Computed values

tetragonal Na$_{2}$BeGeSe$_{4}$ [I-4, #82] was studied in DFT (PBEsol), where its lattice constant a equals 6.590 Å, its lattice constant c equals 8.745 Å, its density equals 3.879 g/cm³, its mean distance to the nearest neighbour equals 2.412 Å and its mean distance from Na to its 4 nearest neighbours equals 2.906 Å.

Within r2SCAN meta-GGA, the point defect Cd$_{\mathrm{Ga}}$ in hexagonal Au$_{3}$Ag$_{3}$Ga [P6$_{3}$/m, #176] (1 of 4 replaced) is found to have a lattice constant a of 7.659 Å, a lattice constant c of 4.769 Å, a mean distance from the doped site to its 12 nearest neighbours of 2.911 Å and a change in volume per atom of 0.775 %.

Within r2SCAN meta-GGA, As substituting for Si in Ti3SiO [Cmcm] (1 in 6) is found to have a lattice constant a of 3.182 Å, a lattice constant b of 10.31 Å, a lattice constant c of 7.932 Å, a mean distance from the doped site to its 8 nearest neighbours of 2.588 Å and a change in volume per atom of 0.424 %.

The point defect Cd$_{\mathrm{In}}$ in tetragonal Ce$_{2}$Pd$_{2}$In [P4/mbm, #127] (1 of 6 replaced) was studied in DFT (PBEsol), where its lattice constant a equals 7.677 Å, its lattice constant c equals 3.766 Å, its mean distance from the doped site to its 14 nearest neighbours equals 3.345 Å and its change in volume per atom equals -0.003 %.

The point defect S$_{\mathrm{Te}}$ in rhombohedral La$_{2}$PTe [R-3m, #166] (1 of 7 replaced) was studied in r2SCAN meta-GGA, where its lattice constant a equals 4.361 Å, its lattice constant c equals 22.10 Å, its mean distance from the doped site to its 6 nearest neighbours equals 3.148 Å and its change in volume per atom equals -1.814 %.

I substituting for S in galena (PbS) [Fm-3m] (1 in 16) was studied in r2SCAN+rVV10, where its lattice constant a equals 5.995 Å, its mean distance from the doped site to its 6 nearest neighbours equals 3.207 Å and its change in volume per atom equals 2.452 %.

Within DFT (PBEsol), rhombohedral Mg$_{2}$Pt$_{3}$Si [R-3m, #166] is found to have a lattice constant a of 5.409 Å, a lattice constant c of 11.29 Å, a density of 11.53 g/cm³, a mean distance to the nearest neighbour of 2.568 Å and a mean distance from Mg to its 16 nearest neighbours of 3.053 Å.

Within r2SCAN meta-GGA, the point defect Bi$_{\mathrm{As}}$ in cubic BAs [F-43m, #216] (1 of 27 replaced) is found to have a lattice constant a of 4.812 Å, a mean distance from the doped site to its 4 nearest neighbours of 2.254 Å and a change in volume per atom of 1.631 %.